Crystal  Theory  Average sound velocity v_m [km/s]  max. P-wave velocity V_P over all directions [km/s]  Minimum sound velocity over all directions [km/s]  Acoustic impedance Z (polycrystal) [MRayl]  Minimum lattice thermal conductivity at 300 K (Cahill model) [W/m·K]
chalcopyrite SnBeP2  r2SCAN  4.10  6.54  3.17  24.6  0.91